Task: estimate the LAK result for Ca₅Pb₃ [P6₃/mcm, No. 193] (after r2SCAN structural relaxation).
Answer: product ρλ of resistivity and mean free path (constant mean free path, along a) 66.0 ×10⁻¹⁶ Ω m², product ρλ of resistivity and mean free path (constant mean free path, along c) 17.3 ×10⁻¹⁶ Ω m² and product ρλ of resistivity and mean free path (constant mean free path, from the conductivity's mean over directions) 34.1 ×10⁻¹⁶ Ω m²

Q: What does PBEsol give for LuNiC₂ [Amm2, No. 38] (r²SCAN geometry, a < b < c setting) (remark: the lattice has imaginary phonons at 295 K in one or more functionals)?
A: The product ρλ of resistivity and mean free path (constant mean free path, along a) is 10.1 ×10⁻¹⁶ Ω m², the product ρλ of resistivity and mean free path (constant mean free path, along b) is 36.6 ×10⁻¹⁶ Ω m², the product ρλ of resistivity and mean free path (constant mean free path, along c) is 55.5 ×10⁻¹⁶ Ω m² and the product ρλ of resistivity and mean free path (constant mean free path, from the conductivity's mean over directions) is 20.7 ×10⁻¹⁶ Ω m².